DFT results

Calculations on diffusion of the pair of substitutional Sb and a vacancy on Si sites along the Σ5 (310)[001] symmetric tilt grain boundary in fluorite NiSi2 with r²SCAN (remark: not checked against measurements) yield a defect formation energy at the boundary minus that of the same defect in bulk NiSi2 of -0.71 eV.
Calculations on diffusion of the interstitial O along the coincidence interface of Si-terminated NiSi2(111) with N-terminated TiN(111) (matched at 7:12 surface cells, rotated by 10.9°, TiN strained by -2.8% and -2.8%) with r²SCAN (remark: this method missed its lab check; an idealized interface; some host atoms leave their sites in the lowest form) yield a defect formation energy at the boundary minus that of the same defect in bulk NiSi2 of -1.76 eV.